Computed values

With r2SCAN, we obtain for the Mn<sub>Mo</sub> defect in Mo<sub>3</sub>Si (Pm-3n, #223) (remark: not checked against measurements) a solution energy (against bulk Mn and bulk Mo) of 0.59 eV. With PBEsol on r²SCAN geometries, we obtain for a single interstitial Co atom in a-Y<sub>2</sub>Si<sub>2</sub>O<sub>7</sub> (in charge state +1, E<sub>F</sub> = (E<sub>VBM</sub> + E<sub>CBM</sub>)/2, averaged over the most favourable site per cell) (remark: not checked against measurements; a learned potential made the glass) a solution energy (against bulk Co) of 2.31 eV and a solution energy (against a free Co atom) of -3.51 eV. With DD-PBE0 on r²SCAN geometries, we obtain for an extra Ru atom in amorphous Y2Si2O7 (charge +4, Fermi level at mid-gap, mean over cells' lowest sites) (remark: not checked against measurements; a learned potential made the glass) a solution energy (against a free Ru atom) of -1.27 eV. With optB86b-vdW on r²SCAN geometries, we obtain for the Re<sub>Ta</sub> defect in NTa (P-62m, #189) (most stable of the symmetry-inequivalent sites) (remark: not checked against measurements; may not be converged with the cell's size) a solution energy (against bulk Re and bulk Ta) of 3.16 eV. With optB86b-vdW on r²SCAN geometries, we obtain for the Au<sub>i</sub> defect in AlCTi<sub>2</sub> (P6<sub>3</sub>/mmc, #194) (remark: not checked against measurements) a solution energy (against bulk Au) of 0.19 eV. Calculations on a single interstitial Ti atom in a-Si<sub>4</sub>O<sub>5</sub>N<sub>2</sub> (in charge state +1, E<sub>F</sub> = (E<sub>VBM</sub> + E<sub>CBM</sub>)/2, averaged over the most favourable site per cell) with r2SCAN (remark: not checked against measurements; a learned potential made the glass) yield a solution energy (against bulk Ti) of 0.59 eV and a solution energy (against a free Ti atom) of -4.05 eV. Calculations on Cl at a vacancy trap on the Si sublattice of MoSi<sub>2</sub> (I4/mmm, #139) (Cl coordinated by 5 Mo and 9 Si, vacancy formation energy included, Cl referenced to Cl<sub>2</sub> gas and removed Si to elemental Si) with r²SCAN+rVV10 on rescaled r²SCAN geometries (remark: not checked against measurements; vacancy energies converge slowly with the cell's size in this crystal) yield a solution energy (without zero-point energy) of 3.56 eV and a solution energy (with zero-point energy from r2SCAN) of 3.58 eV. Calculations on the In<sub>W</sub> defect in CW<sub>2</sub> (P-31m, #162) (rich limits from the elemental reference phases or the onset of spontaneous vacancy formation, neglecting secondary compound phases) with PBEsol on r²SCAN geometries (remark: not checked against measurements) yield a solution energy (W-rich, In from bulk In) of 2.82 eV and a solution energy (C-rich, In from bulk In) of 2.71 eV. Calculations on the Ir<sub>Ni</sub> defect in NiSi<sub>2</sub> (Fm-3m, #225) with PBEsol on r²SCAN geometries (remark: not checked against measurements) yield a solution energy (against bulk Ir and bulk Ni) of -0.55 eV. With PBEsol on r²SCAN geometries, we obtain for an added Ag atom in a-SiCN:H (H content 21 at.%) (in charge state -1, E<sub>F</sub> = (E<sub>VBM</sub> + E<sub>CBM</sub>)/2, averaged over the most favourable site per cell) (remark: not checked against measurements; the glass is a bond-switching model; the guest binds to a flaw of the glass in some cells; the glass settled further in some cells) a solution energy (against bulk Ag) of 1.38 eV and a solution energy (against a free Ag atom) of -1.71 eV. With RPBE on rescaled r²SCAN geometries, we obtain for H at a vacancy trap on the Ta sublattice of Si<sub>2</sub>Ta (P6<sub>2</sub>22, #180) (H coordinated by 2 Si and 1 Ta, vacancy formation energy included, H referenced to H<sub>2</sub> gas and removed Ta to elemental Ta) (remark: not checked against measurements) a solution energy (without zero-point energy) of 3.56 eV and a solution energy (with zero-point energy from r2SCAN) of 3.61 eV. With PBEsol on r²SCAN geometries, we obtain for the Bi<sub>Zr</sub> defect in NZr (Fm-3m, #225) (rich limits from the elemental reference phases or the onset of spontaneous vacancy formation, neglecting secondary compound phases) (remark: not checked against measurements) a solution energy (Zr-rich, Bi from bulk Bi) of 6.92 eV and a solution energy (N-rich, Bi from bulk Bi) of 3.95 eV.